HSE06 run on Al8O7Cl8 in P21/m finished: calculated Eg = 2.5 eV